Computed values

Formula & Space group & Case & Theory & Remark & HSE06 hole injection barrier from CdTe at the lowest-energy surface [eV] & Minimum band offset relative to CdTe (HSE06) [eV] \\
\hline
β-FeBiO$_{3}$ & #62 & (100) face & band alignment (HSE06, as a correction to r²SCAN+U+rVV10) & about 0.4 eV less on a face of like energy & 0.65 & 0.65 \\